DFT results

We ran PBEsol on rescaled r2SCAN geometries on TaN (Fm-3m) (remark: not checked against measurements) and found that its bulk Sharvin conductance per unit area in the [011] direction at 300 K is 1.67 ×10¹⁵ S/m².

When the etch step (*Ge)(*GeH)2Ge• + PF5(g) → (*Ge)(*GeH)2GeF + PF4(g) (the dangling bond taking F from PF5) on Ge(110), with one H on each top Ge atom (1.36 nm² cell) is calculated with r2SCAN+rVV10 (remark: a state is metallic, and so sensitive to the k-mesh), the zero-point energy correction to the barrier relative to the adsorbed reactant is -0.03 eV and the zero-point energy correction to the adsorption energy prior to reaction is -0.02 eV.

When a surface O atom (bonded to 2 Ga, and to Hf of the adsorbate; 0.1 Å below the adsorbate-free surface's top heavy atom; one of 2 alike) beside intact adsorbed Hf(NMe2)4 on clean β-Ga2O3(010) surface (surface coverage 0.73 nm⁻²) is calculated with r2SCAN ΔSCF on r2SCAN+rVV10 geometries (remark: its lab check passed, but had no case like this; the surface is metastable, as it has a lower form; partly dissociated, with a bond stretched by over 18%; a bond of the surface opens), the O 1s binding energy (referenced to the vacuum level of the adsorbate-free surface, calibrated to one measured line) is 536.32 eV, the O 1s core-level shift with respect to the substrate line is -0.02 eV, the initial-state contribution to the O 1s core-level shift relative to the substrate peak is 0.15 eV and the final-state (screening) contribution to the O 1s binding energy shift from the substrate line is -0.17 eV.

When the band of the bend of CH bonded to two C and two Mo (mixed with the skeletal bend at CH bonded to two C and two Mo; bend of CH bonded to two C and Mo; the 5th highest in wavenumber of 5 such; one mode per cell) at the reacting site after the step C5H5* → C5H4* + H* (earlier: Cp is adsorbed alone) on bare (110)-oriented Mo (cell area 1.1 nm²) is calculated with rev-vdW-DF2 (remark: not checked against measurements; the product may have lower forms), the integrated IR absorption intensity per cell, polarised along the surface normal is 2.6 km/mol.

When a W atom (in Cl4W; bonded to 4 Cl, and to 4 Al of the surface) of the adsorbed product of the step WCl5 → WCl4* + Cl* on adsorbate-free Al (111) facet (surface coverage 0.91 nm⁻²) is calculated with r2SCAN+rVV10 (remark: the product may have lower forms), the smallest bonded W–Cl distance is 2.37 Å, the largest bond length d(W–Cl) is 2.45 Å, the distance from W to the nearest surface Al atom is 2.59 Å, the max. W-Al bond length (adsorbate-substrate) is 2.95 Å and the z − z(top heavy atom of the adsorbate-free surface) is 2.1 Å.

We ran rev-vdW-DF2 on the conversion of adsorbed CH3OH to adsorbed CH3O plus adsorbed hydrogen on Rh(111) covered beforehand by 1.3 hfac per nm² (1.57 nm² cell, hfac: hexafluoroacetylacetonate) (remark: this method missed its lab check on clean surfaces' barriers; the barrier may be too high, as the path starts above the reactants' lowest state; the clean surface's cell may differ in width) and found that its coverage-induced shift of the transition-state energy from its clean-surface value, both relative to the gas phase is -0.04 eV.

When the surface reaction SiHBr2_ads → SiHBr_ads + Br_ads on single-crystal W(110) is calculated with rev-vdW-DF2 (remark: not checked against measurements), the reaction energy with each species adsorbed separately is -1.10 eV.

We ran DFT-HSE06 on Ti on Ta's site in a stack of amorphous Ta2O5 between TiN(001) electrodes with 5.2 more O per nm² (2.6 Å from the electrode's outer plane at interface 1, at a site bonded to 1 N + 6 O, 8.6×10¹³ per cm²) (remark: one site in one model; only its sign was checked against measurements) and found that its shift of the metal/oxide barrier for electrons (positive toward higher effective work function) is 0.17 eV.

We ran r2SCAN ΔSCF on HSE06 geometries on a Si atom (bonded to 2 Si at 2.41 to 2.47 Å and 1 Ge at 2.58 Å; 1.7 Å from the defect's centre; 0.5 Å into the Si from the interface) at a Si vacancy (charge -2; 0.7 Å into the Si0.5Ge0.5 from the interface) in a stack of pseudomorphic Si0.5Ge0.5 on Si(001) (remark: atoms' shifts narrowly missed their lab check; one small model of the interface; the frozen core made Si's shifts 12% too large in test molecules) and found that its Si 2p core-level shift relative to the same atom in the defect-free structure is -0.18 eV.

We ran RPBE at r2SCAN's lattice on Be on Al's site next to Si on Al's site in wurtzite AlN (P63mc) (charge +1, Cs symmetry) and found that its average Be–N bond length over 2 bonds to the defect Be is 1.706 Å and its average Si–N bond length over 4 bonds to the defect Si is 1.782 Å.

When the reaction Al(EtCp)I* → AlI* + (EtCp)* on Al-terminated NiAl(100) is calculated with rev-vdW-DF2 (remark: the barrier may be far too high, as the path may not begin at the reactant's lowest pose), the length of the breaking Al-C bond in the transition state is 2.20 Å, the rigid-slab imaginary frequency at the first-order saddle point, given as a positive number is 78 cm-1, the net Bader charge of the adsorbate at the transition state is -1.70 e and the ZPE difference between transition state and initial state is -0.02 eV.

When a wurtzite-phase Al0.67Sc0.33N (0001) layer between two grounded Ti-terminated TiN (111) contacts (8 cation planes thick, ordered alloy with zigzag chains of the rarer cation, rock-salt TiN strained to fit the film, single domain, with 1/3 F added for each outermost cation at its top interface, polarized away from the top interface) is calculated with LDA on r2SCAN+rVV10 geometries (remark: not checked against measurements; the electrode is strained by up to 5.6%; an interface reacted; a band edge is near the Fermi level in r2SCAN+rVV10, so carriers may spill into the film), the ΔΦ_Bn (top interface, vs. stoichiometric interface) is -0.46 eV.

When the La–Y complex (La_Hf–Y_Hf) in hafnium zirconate (Pc, No. 7) (polar orthorhombic phase, Hf and Zr in alternate (001) planes, charge -1, spin 1/2, about C1 symmetry, nucleus: O with 2 Hf at 2.05 to 2.14 Å and 1 Zr at 2.16 Å, 4.58 Å from the atom with the most spin) is calculated with r2SCAN on HSE06 geometries (remark: this charge is never the stable one), the nuclear quadrupole coupling constant of ¹⁷O is 1.32 MHz and the site spin magnetisation (Voronoi-cell integration) is 0.035 electrons.

When the Si–Si complex (Si_C–Si_C) in 4H-carborundum (P6_3mc, No. 186) (4H polytype, charge +2, Cs symmetry, local vibrational mode: the highest of 3, in a phonon gap) is calculated with RPBE at r2SCAN's lattice (remark: its lab check passed, but had no case like this), the mode frequency (harmonic) is 655 cm-1.

We ran HSE06 ΔSCF on a Ga atom (bonded to 3 N at 1.95 to 2.02 Å; 1.8 Å from the defect's centre; 4.0 Å into the Al0.25Ga0.75N from the interface at the N face (000-1) of Al0.25Ga0.75N) at an N vacancy (charge -1; 3.3 Å into the Al0.25Ga0.75N from the interface at the N face (000-1) of Al0.25Ga0.75N) in a stack of Si3N4 on the polar faces of Al0.25Ga0.75N (remark: atoms' shifts narrowly missed their lab check; one small model of the interface) and found that its Ga 2p XPS peak shift towards higher binding energy from the mean peak position inside defect-free Al0.25Ga0.75N is -0.35 eV.

We ran DD-PBE0 on HSE06 geometries on the B–N complex (B_Si–N_O) in disilicon dinitride oxide (Cmc2_1, No. 36) (charge +1, spin 1/2, about C1 symmetry, nucleus: Si with 1 O at 1.60 Å and 3 N at 1.70 to 1.81 Å, 2.68 Å from the atom with the most spin) (remark: the isotropic part lacks core polarization) and found that its isotropic ²⁹Si hyperfine parameter A_iso is -46.9 MHz and its ²⁹Si anisotropic hyperfine parameter b (with A∥ = a + 2b) is -4.35 MHz.